Si(110)–SiO2 interface, O atom (bonded to 2 Si at 1.62 to 1.66 Å with an angle of 136°; 3.8 Å from the defect's centre; 0.2 Å into the amorphous SiO2 from the interface) at interstitial H (charge -1; 1.3 Å into the amorphous SiO2 from the interface) in a stack by HSE06 ΔSCF (remark: atoms' shifts narrowly missed their lab check; one small model of the interface) -> O 1s core-level shift relative to the same atom in the defect-free structure -0.24 eV
W(001)/orthorhombic Hf0.5Zr0.5O2/W(001) stack, O atom (bonded to 1 Hf at 2.06 Å, 2 Zr at 2.20 to 2.21 Å and 1 La at 2.59 Å; bonded to the added La; 3.7 Å into the orthorhombic Hf0.5Zr0.5O2 from the electrode's outer plane that the polarization points towards) at La on Hf's site (2.4 Å into the orthorhombic Hf0.5Zr0.5O2 from the electrode's outer plane that the polarization points towards) in a stack by PBEsol ΔSCF on r2SCAN geometries (remark: atoms' shifts narrowly missed their lab check; one small model of the interface) -> O 1s core-level shift relative to the same atom in the defect-free structure -0.22 eV, ΔEB^initial(O 1s) vs. the same atom without the defect -0.26 eV, final-state term of ΔEB(O 1s) relative to the same atom in the defect-free model 0.04 eV
a-HfO2 on a-SiO2, O atom (bonded to 1 H at 0.98 Å, 1 Si at 1.66 Å and 1 Hf at 2.35 Å; bonded to the added H; 0.7 Å into the amorphous SiO2 from the interface) at interstitial H (charge +1; 0.9 Å into the amorphous SiO2 from the interface) in a stack by r2SCAN ΔSCF on HSE06 geometries (remark: atoms' shifts narrowly missed their lab check; one small model of the interface) -> O 1s core-level shift relative to the same atom in the defect-free structure 2.97 eV
hexagonal La2O3 in P-3m1, interstitial H next to interstitial H, charge 0, atom: O with 4 La at 2.33 to 2.46 Å, 2.4 Å from the defect by HSE06 ΔSCF on r2SCAN geometries (remark: such values missed their lab check) -> O 1s binding energy shift with respect to the corresponding site in the pristine bulk -0.06 eV, O 1s BE shift referenced to the mean over O sites in the pristine host 0.07 eV
clean Ge(100)-p(2×2) with buckled dimers, O atom (in C4H10AlO; bonded to C and Al, and to Ge of the surface) of the adsorbed product of the step AlMe2(OiPr) → AlMe(OiPr)* + Me*, surface concentration Γ = 0.78 nm⁻² by PBEsol ΔSCF on r2SCAN+rVV10 geometries (remark: not checked against measurements; the product may have lower forms) -> ΔBE(O 1s) vs. O bonded to C and Al in AlMe2(OiPr)(g) 0.25 eV
bare anatase-phase TiO2 (101) substrate, O atom (bonded to H and C; donating an H bond to O) of intact adsorbed acetic acid, surface concentration Γ = 0.86 nm⁻² by PBEsol ΔSCF on r2SCAN+rVV10 geometries (remark: not checked against measurements) -> XPS chemical shift of O 1s vs. O bonded to H and C in the free AcOH molecule -1.21 eV
Ga-terminated GaAs(001) capped with Al2O3, O atom (bonded to 1 Al at 1.76 Å, 1 Ga at 1.85 Å and 1 Mg at 1.99 Å; bonded to the added Mg; 0.5 Å into the amorphous Al2O3 from the interface) at a Ga dangling bond (backed by two As and one O) with Mg in place of the Ga (charge 0; at the interface) in a stack by HSE06 ΔSCF (remark: atoms' shifts narrowly missed their lab check; one small model of the interface; includes a wider rearrangement of the stack; atoms move off their sites; the defect has rebonded away from its first site) -> O 1s BE shift (reference: mean peak position inside the amorphous Al2O3, defect absent) -1.74 eV
a-SiO2 on a-InGaZnO4, O atom (bonded to 1 H at 1.01 Å, 1 Zn at 2.09 Å and 2 In at 2.14 to 2.21 Å; bonded to the added H; 2.3 Å into the amorphous InGaZnO4 from the interface) at a Ga vacancy with added 2 H (charge -1; 2.4 Å into the amorphous InGaZnO4 from the interface) in a stack by r2SCAN ΔSCF on HSE06 geometries (remark: atoms' shifts narrowly missed their lab check; one small model of the interface; includes a wider rearrangement of the stack; atoms move off their sites) -> O 1s core-level shift relative to the same atom in the defect-free structure 1.01 eV